Computed values

MgCdHgSe₃ [C222₁] was studied in r²SCAN, where its formation energy per atom equals -0.81 eV/atom.
Li₂YbYF₈ [I4̄] was studied in r²SCAN0 (remark: 4f levels left out), where its computed Eg equals 11.59 eV.
VCoNiSi3 [R3m] (+1.5% uniaxial strain along [1-100]) was studied in PBEsol, where its refractive index at a wavelength of 193 nm equals 1.668 and its optical extinction coefficient at a wavelength of 193 nm equals 2.681.
RePd₂Co [I4/mmm] was studied in PBEsol+DMFT, where its maximum dynamically screened moment of a d shell in the paramagnetic state equals 0.330 Bohr magnetons, its maximum short-time (τ = 0) d-shell moment equals 1.525 Bohr magnetons and its effective mass enhancement equals 1.310.
Hf₂Mn₄Al₃ [P3̄m1] was studied in PET-OMat-S (machine-learned potential), where its lowest q = 0 optical phonon frequency ν_opt (minus sign if imaginary) equals 82.90 cm⁻¹.
ordered HfSe₁.₈Te₀.₂ [P3m1] ((0001) plane strained biaxially by +1%) was studied in rev-vdW-DF2, where its cell volume per atom equals 25.7 Å^3/atom.
BaNiGe₃ [I4mm] was studied in r²SCAN, where its electronic DOS in a window of about ±0.2 eV centered on the Fermi energy equals 0.350 states/eV per atom.
Within PBEsol, Ni₂CuAl₅ [P2] is found to have a computed Eg of 0.00 eV.
SrSbS₄ [P1̄] ((001) plane strained biaxially by +1.5%) was studied in LDA, where its computed minimum direct band gap equals 0.821 eV.
Within LDA, Fe₂Co₃MnNi₂ [Cmmm] (remark: not the ground state; doubtful) is found to have an electronic DOS in a window of about ±0.2 eV centered on the Fermi energy of 0.885 states/eV per atom, a degree of spin polarisation around EF of -17.98 %, a modulus of rigidity (Hill average) of 143.8 GPa, a polycrystalline Young's modulus (Hill) of 360.9 GPa, a maximum atom-resolved spin moment of 2.141 Bohr magnetons and a spin-orbit-induced magnetic anisotropy energy (positive for an easy axis) of 0.046 meV per atom.
Within OFR2, Zr2Pt2Se5Te3 [P3m1] is found to have a computed Eg of 0.00 eV.
Within r²SCAN, ordered PbSe₀.₅S₁.₅ [Cmmm] is found to have a total energy with respect to the Fmm2-ordered phase of -1.944 meV per atom.